Computed values

Formula	Symmetry	Case	Method	Remark	Result
MgSnZn2O4	P-42m	-	DFT-PBE	-	lattice constant a 4.859 Å; lattice constant c 4.752 Å; density 5.000 g/cm³; mean distance to the nearest neighbour 2.058 Å; shortest distance from O to its first shell of neighbours 2.022 Å; longest distance from O to its first shell of neighbours 2.256 Å
hexagonal dicobalt germanide	P63/mmc	-	SCAN	doubtful: it includes the strain energy of another functional's geometry	formation energy 0.01 eV/atom
YScSb4	Amm2	-3.6% biaxial strain in the (100) plane	DFT-PBE	-	volume 25.8 Å³/atom
CuZnO2	P-6m2	-	DFT (r2SCAN)	doubtful: it includes the strain energy of another functional's geometry	formation energy -1.08 eV/atom
GaBNSb	P-6m2	-	DFT (LDA)	-	volume 17.6 Å³/atom
ordered NbWS3.5Se0.5	Pm	-	PBE+D3(BJ)	-	shortest distance from Se to its first shell of neighbours 2.545 Å; longest distance from Se to its first shell of neighbours 2.573 Å
Hf5SiN8	I-4	-	DFT-PBEsol	-	density 9.651 g/cm³; mean distance to the nearest neighbour 1.938 Å; lattice constant a 7.356 Å; lattice constant c 6.566 Å; mean distance from the Hf site to its 4 nearest neighbours 2.107 Å
K2Fe4O7	P-31m	-	DFT (r2SCAN)	-	net magnetic moment 0.00 μB/atom